First-principles data

r2SCAN meta-GGA predicts that BeZn2Se3 (space group Imm2) (on the lattice of BeZn2S3) has a static dielectric constant of 7.8.

DFT (PBEsol) predicts that potassium lanthanum sulfide (space group P6$_{3}$/mmc) has an electron effective mass of 0.72 m_e.